DFT results

Formula; Space group; System; Method; Remark; Result
monoclinic Cr7Se8; #12; S-for-Se substitution (S(Se)) (site 1 of 3), sublattice concentration 1/16; PBEsol; -; "lattice constant a 11.59 Å; cell length b 7.304 Å; unit-cell edge length c 8.298 Å; doped-site bond distance d_avg, averaged over the 6 nearest neighbours 2.466 Å; change in average atomic volume -2.120 %"
monoclinic Hg3Te7Zn4; #8; Ga-for-Zn substitution (Ga(Zn)) (site 3 of 4), Ga doping level: 12.5%; r²SCAN; -; "lattice constant a 19.57 Å; cell length b 4.476 Å; unit-cell edge length c 10.96 Å; doped-site bond distance d_avg, averaged over the 4 nearest neighbours 2.738 Å; change in average atomic volume 1.377 %"
rhombohedral ordered MgSe0.5Te0.5; #166; -; r²SCAN; -; "lattice constant a 4.041 Å; unit-cell edge length c 19.82 Å"
Ba3Pb5; Cmcm; Ag substituting for Pb (11-fold site), 1 in 20; r²SCAN; -; "lattice constant a 11.24 Å; cell length b 9.220 Å; unit-cell edge length c 11.48 Å; doped-site bond distance d_avg, averaged over the 11 nearest neighbours 3.579 Å; change in average atomic volume -0.565 %"
SrSiO3; Pm-3m; Na substituting for Sr, 1 in 8; r²SCAN; -; "lattice constant a 3.644 Å; doped-site bond distance d_avg, averaged over the 12 nearest neighbours 2.571 Å; change in average atomic volume -1.111 %"
trigonal Ga2Sc3Zn; #164; Pb-for-Ga substitution (Pb(Ga)) (site 2 of 3), sublattice concentration 1/12; r²SCAN; -; "lattice constant a 4.743 Å; unit-cell edge length c 11.63 Å; doped-site bond distance d_avg, averaged over the 8 nearest neighbours 2.993 Å; change in average atomic volume 1.716 %"
orthorhombic Al8NiTa2Ti; #69; -; r²SCAN; -; "lattice constant a 7.823 Å; cell length b 7.833 Å; unit-cell edge length c 23.93 Å; crystal density 6.200 g cm⁻³; ⟨dNN⟩ 2.692 Å; avg. distance from Ti to its 12 NNs 2.783 Å"
Cu2Ni3Sn2; Cm; -; r²SCAN; -; "lattice constant a 11.78 Å; cell length b 3.904 Å; unit-cell edge length c 4.925 Å; crystal density 8.510 g cm⁻³; ⟨dNN⟩ 2.458 Å; angle between the a and c axes of the conventional cell 111.4 °"
tetragonal Si2Ta3; #127; -; r²SCAN; -; "lattice constant a 6.680 Å; unit-cell edge length c 3.501 Å"
orthorhombic Ru6SbTi5; #71; -; r²SCAN; -; "lattice constant a 4.359 Å; cell length b 6.168 Å; unit-cell edge length c 13.11 Å; crystal density 9.113 g cm⁻³; ⟨dNN⟩ 2.647 Å; shortest interatomic distance 2.637 Å"
eldfellite (FeNaO8S2); -; Mn-for-Fe substitution (Mn(Fe)), sublattice concentration 1/4; r²SCAN; not the ground state; "lattice constant a 7.958 Å; cell length b 5.218 Å; unit-cell edge length c 7.093 Å; doped-site bond distance d_avg, averaged over the 6 nearest neighbours 2.011 Å; change in average atomic volume -0.314 %"
trigonal Co5IrRu4; #156; Cu-for-Co substitution (Cu(Co)) (site 1 of 5), Cu doping level: 5%; PBEsol; -; "lattice constant a 2.630 Å; unit-cell edge length c 20.36 Å; doped-site bond distance d_avg, averaged over the 12 nearest neighbours 2.573 Å; change in average atomic volume 0.266 %"